Simulation summary

harmonic transition-state theory on rev-vdW-DF2 predicts that decomposition of chemisorbed HI into hydrogen and iodine adatoms on Mo(110) pre-covered with 6.2 iodine atoms per nm² (1.12 nm² of surface per periodic cell) (remark: this method missed its lab check on clean surfaces' barriers; any barrier to entering the layer is left out) has a log10 of the reactive uptake coefficient at 300 °C, excluding site blocking by the layer of -0.4.
harmonic transition-state theory on RPBE//rev-vdW-DF2 gives bond cleavage in Si2H6* to yield SiH3SiH2* and H* on Ru(0001) with an acetylacetonate adlayer of 1.9 ligands nm⁻² (1.59 nm² cell, acac: acetylacetonate) a log10 of the reactive uptake coefficient at 300 °C, excluding site blocking by the layer of 0.0.